Simulation summary

r2SCAN+U run on NiAuO2 in R-3m finished: principal EFG component V_zz at the Ni site = 0.45 ×10²¹ V/m², Ni-site field-gradient asymmetry parameter = 0.00, absolute value of eQV_zz/h at the nickel nucleus = 1.75 MHz, highest zero-field quadrupole resonance frequency of the Ni nuclei = 0.873 MHz, principal EFG component V_zz at the O site = 6.19 ×10²¹ V/m², O-site field-gradient asymmetry parameter = 0.00
r2SCAN+rVV10 run on AuTe2Se in C2/m finished: atomic volume = 25 Å³/atom
r²SCAN run on YPdZn in P-62m finished: 4d-projected local density of states at the Fermi level per eV per yttrium atom = 1.20, 4d-projected local density of states at the Fermi level per eV per palladium atom = 0.16, 3d-projected local density of states at the Fermi level per eV per zinc atom = 0.008
r²SCAN run on Sr2CaAu in Pnma finished: average Bader charge of Sr = 1.08 e, average Bader charge of Ca = 0.57 e, average Bader charge of Au = -2.73 e
r²SCAN run on SrMg2Ag2Sn2 in R-3m finished: colour parameter L* = 75, CIE a* = 2, CIE b* = -3, C* value in CIELAB color space = 4
r²SCAN run on Sr2Ag3Zn5 in Ibam finished: worst-axis resistivity scaling figure of merit ρ_0 × λ = 20.1 ×10⁻¹⁶ Ω m²
r²SCAN run on La2NiAu in Pmc21 finished: R(450 nm) = 53 %, R(550 nm) = 56 %, R(633 nm) = 61 %, R(650 nm) = 61 %
r²SCAN run on MnRuIrSi in F-43m finished: N(E_F) with SOC = 0.37 per eV per atom, cohesive energy E_c including the spin-orbit interaction = 5.67 eV atom⁻¹
r²SCAN run on ScHf5Zr6 in Cmmm finished: density of states at the Fermi level = 1.43 per eV per atom
r²SCAN run on Li3Ta12O31 in Pm finished: 5d-projected local density of states at the Fermi level per eV per tantalum atom = 0.022, 2p-projected local density of states at the Fermi level per eV per oxygen atom = 0.001
r²SCAN run on SrAg2O2 in I41/amd finished: ab-plane effective electron mass = 2.0 m_0, c-axis electron effective mass = 0.39 m_0
r²SCAN run on Pd9AuIn2 in P4/mmm finished: Pd 4d orbital occupancy per atom = 9.4, occupied Pd 4d band centre relative to E_F = -2.45 eV, Au 5d orbital occupancy per atom = 9.7, occupied Au 5d band centre relative to E_F = -4.21 eV, In 5s orbital occupancy per atom = 1.1, occupied In 5s band centre relative to E_F = -6.26 eV
r²SCAN run on L12 LuAl3 in Pm-3m finished: elastic constant C11 = 187 GPa, elastic constant C12 = 39.1 GPa, elastic constant C44 = 76.7 GPa
r²SCAN run on Sc2CoPd in P4/mmm finished: atomic volume = 17 Å³/atom
r2SCAN+rVV10 run on Y2C in P-3m1 finished: principal EFG component V_zz at the Y site = -0.97 ×10²¹ V/m², Y-site field-gradient asymmetry parameter = 0.00, principal EFG component V_zz at the C site = 0.56 ×10²¹ V/m², C-site field-gradient asymmetry parameter = 0.00
r²SCAN run on VNiB3 in Cmcm finished: average volume of vanadium atoms by Bader partitioning = 7.9 Å3, average volume of nickel atoms by Bader partitioning = 9.2 Å3, average volume of boron atoms by Bader partitioning = 7.4 Å3